Ba2NiN2 (space group I4/mmm), (001) surface, 12.6 Å film by r2SCAN → net magnetic moment μ 0.40 μB/atom